Calculated properties

ScZnSn [Pnma], (010) slab, d_slab = 6.4 Å
functional: HSE06
N(E) within ~0.2 eV of E_F: 0.508 states/eV per atom

CsSnSe₃ [P-1], (100) slab, d_slab = 11.8 Å
functional: HSE06
calculated lowest direct bandgap: 2.240 eV

Mn₆Ga₅ [P6₃/mmc]
functional: r²SCAN+rVV10
N(E) within ~0.4 eV of E_F: 0.587 states/eV per atom
spin polarisation near the Fermi level: -43.22 %
max. atomic spin moment m_s: 3.635 μB

3R-LaCuO₂, molybdenum dopant on a lanthanum site, on 1 of 13 sublattice sites
functional: PBEsol
total spin magnetic moment of the cell: 3 μB

BiSbSeTe₂ [Cm], sheet, 1-layer-thick film
functional: r²SCAN+D3(BJ)
cleaving energy: 0.33 J m⁻²

Ta₂NbWRu₂ [Cmmm], neutral niobium on the ruthenium site, 24-site supercell
functional: PBEsol
N(E) within ~0.4 eV of E_F: 0.557 states/eV per atom

CsKNaUCl₆ [F-43m]
functional: PBEsol
volume: 31.4 Å^3/atom

Na₃FeSiCO₇ [P2₁/m]
functional: r2SCAN
remark: not the ground state
calculated bandgap energy: 1.84 eV